Simulation summary

r2SCAN meta-GGA predicts that SrCaZn2Si2 in P-3m1 has a nearest neighbours (Zn–Si) of 2.45 Å, a nearest neighbours (Ca–Zn) of 3.17 Å and a nearest neighbours (Sr–Si) of 3.33 Å.
r²SCAN+U predicts that Cr1 Li4 O9 P2 in P-1 has an other spins edge below the valence band top of 0.78 eV and an other spins edge above the conduction band bottom of 1.92 eV.
r2SCAN meta-GGA gives Mo2GaC MAX phase in P63/mmc an electrons per atom (filled shells, C 2p) of 3.1 and a band centre from the Fermi level (filled shells, C 2p) of -5.77 eV.
r2SCAN meta-GGA gives CaTi4Ir5 in P4/mmm an interband ε2 (3 eV) of 24 and an interband ε2 (5 eV) of 12.
r2SCAN meta-GGA gives Ca1 Pt2 Sc1 Ti1 in I-4m2 a colour CIELAB (L*) of 73, a colour CIELAB (a*) of 0.00, a colour CIELAB (b*) of 9 and a colour CIELAB (C*) of 9.
r²SCAN+rVV10 shifted to the HSE06 gap predicts that CsLu5Se8 in C2/m has a refractive index at long wavelengths of 2.45, an electronic permittivity of 6.01, a refractive index at 589 nm of 2.62, a birefringence at long wavelengths of 0.095, a birefringence at 589 nm of 0.139 and an onset of direct absorption at 1 per μm of 2.79 eV.
r2SCAN meta-GGA predicts that WRh4Zn3 in P4/mmm has a calculated band gap of 0.00 eV.
r2SCAN meta-GGA gives Co2 Fe3 Ir3 in Pmmm a mean Bader charge (Fe) of 0.63 e, a mean Bader charge (Co) of 0.20 e and a mean Bader charge (Ir) of -0.76 e.
r2SCAN meta-GGA gives BaRu4Sn6 in I-42m a reflectance (450 nm) of 52 %, a reflectance (550 nm) of 47 %, a reflectance (633 nm) of 46 % and a reflectance (650 nm) of 45 %.
r2SCAN meta-GGA gives Al1 Sc3 Zn3 in Imm2 a volume of 18.6 Å³ per atom.
r2SCAN meta-GGA predicts that Mg4Cu2Ga5 in P2/m has a nearest neighbours (Cu–Cu) of 2.50 Å, a nearest neighbours (Cu–Ga) of 2.51 Å, a nearest neighbours (Ga–Ga) of 2.67 Å and a nearest neighbours (Mg–Cu) of 2.72 Å.
r2SCAN meta-GGA gives CrNi2Ir in P4/mmm a field gradient Vzz (Cr) of 1.89 ×10²¹ V/m², a field gradient's asymmetry (Cr) of 0.00, a quadrupole coupling size (Cr) of 6.86 MHz, a highest NQR line (Cr) of 3.43 MHz, a field gradient Vzz (Ni) of -1.59 ×10²¹ V/m² and a field gradient's asymmetry (Ni) of 0.33.
r²SCAN+U gives Am1 Cr1 O6 Sr2 in P21/c an electron mass (along b) of 2.7 m_e, an electron mass (at 17° from a) of 2.8 m_e and an electron mass (at 17° from the normal to the ab plane) of 2.9 m_e.
r²SCAN+rVV10 predicts that C28H38Br2Cu2N2P2PtS2 in P-1 has an electrons per atom (filled shells, N 2p) of 3.5, a band centre from the valence band top (filled shells, N 2p) of -4.29 eV, an electrons per atom (filled shells, H 1s) of 0.6, a band centre from the valence band top (filled shells, H 1s) of -6.05 eV, an electrons per atom (filled shells, Pt 5d) of 8.7 and a band centre from the valence band top (filled shells, Pt 5d) of -2.90 eV.
r2SCAN meta-GGA predicts that Ba1 Hf1 O6 Sn1 Sr1 in F-43m has an electron density of states mass of 0.37 m_e, an effective density of conduction states at 300 K of 5.6e+18 per cm³, a distance to the next conduction band of 0.65 eV, a hole mass of 2.0 m_e, a hole density of states mass of 6.2 m_e and an effective density of valence states at 300 K of 3.9e+20 per cm³.
r2SCAN meta-GGA gives Ga2 Ge1 Zr5 in I4/mcm a calculated band gap of 0.00 eV.
r2SCAN meta-GGA predicts that Al1 Ca1 Ga2 Pt4 in R-3m has a states at the Fermi level per eV per atom of its element (Ca 3d) of 0.41, a states at the Fermi level per eV per atom of its element (Pt 5d) of 0.21, a states at the Fermi level per eV per atom of its element (Ga 4s) of 0.056, a states at the Fermi level per eV per atom of its element (Ga 4p) of 0.31 and a states at the Fermi level per eV per atom of its element (Al 3p) of 0.21.
r²SCAN+rVV10 shifted to the HSE06 gap gives Cs2(SeH)I in P21/m a refractive index at long wavelengths of 1.86, an electronic permittivity of 3.45, a refractive index at 589 nm of 1.91, a birefringence at long wavelengths of 0.060, a birefringence at 589 nm of 0.064 and a Abbe number of 25.
r2SCAN meta-GGA predicts that B2 Cs1 F8 Rb1 in R-3m has a hole mass (in the ab plane) of 33 m_e and a hole mass (along c) of 18 m_e.
r²SCAN with spin–orbit coupling gives Br1 I2 Li2 Na1 in Cmc21 a valence spin splitting of 0.00 meV and a conduction spin splitting of 0.00 meV.
r²SCAN+U+rVV10 gives NaTlFe2Br8 in C2/m a net moment of 0.00 μB per atom.
r²SCAN+rVV10 gives C10H10HgI2N4 in P-1 an electrons per atom (filled shells, H 1s) of 0.7, a band centre from the valence band top (filled shells, H 1s) of -5.89 eV, an electrons per atom (filled shells, I 5p) of 5.5 and a band centre from the valence band top (filled shells, I 5p) of -0.91 eV.
r2SCAN meta-GGA predicts that As4 Ca1 Cu8 in I4/m has an interband ε2 (3 eV) of 13 and an interband ε2 (5 eV) of 7.5.
r2SCAN meta-GGA gives As2 O6 Yb1 in P-31m a states at Fermi level with spin-orbit coupling of 0.47 per eV per atom.
r2SCAN meta-GGA predicts that BaRh2Cu in R-3m has a colour CIELAB (L*) of 79, a colour CIELAB (a*) of -3, a colour CIELAB (b*) of 0.00 and a colour CIELAB (C*) of 3.
r2SCAN meta-GGA gives Ga3 Rh1 Sc4 in P4/mmm a field gradient Vzz (Rh) of -2.40 ×10²¹ V/m² and a field gradient's asymmetry (Rh) of 0.00.
r²SCAN+U+rVV10 gives CsPbMn2Cl8 in P-3 a field gradient Vzz (Cs) of 3.52 ×10²¹ V/m², a field gradient's asymmetry (Cs) of 0.00, a quadrupole coupling size (Cs) of 0.292 MHz, a highest NQR line (Cs) of 0.063 MHz, a field gradient Vzz (Pb) of -4.05 ×10²¹ V/m² and a field gradient's asymmetry (Pb) of 0.00.
r²SCAN+rVV10 predicts that Ce2 Cs2 Pa1 S6 in C2/m has a site moments (Ce) of 1.00 μB and a site moments (Pa) of 0.89 μB.
r²SCAN with spin–orbit coupling gives Ge1 Te2 in Fdd2 a valence spin splitting of 0.00 meV, a valence spin splitting coefficient α of 0.11 eV Å and a conduction spin splitting of 14 meV.
r2SCAN meta-GGA gives Fe1 Sb2 Ti5 in I4/mcm a magnetisation of 0.21 T and a spin polarisation at Fermi level of 17 %.
r²SCAN+rVV10 predicts that C10H5Cl4NS2 in P21 has an elastic constant (C46) of -0.8 GPa.
r²SCAN+rVV10 gives Ba2RhPt3Bi4 in P-4m2 an interband ε2 (0.5 eV) of 39, an interband ε2 (0.75 eV) of 32, an interband ε2 (1 eV) of 28, an interband ε2 (1.25 eV) of 23, an interband ε2 (1.5 eV) of 15 and an interband ε2 (2 eV) of 12.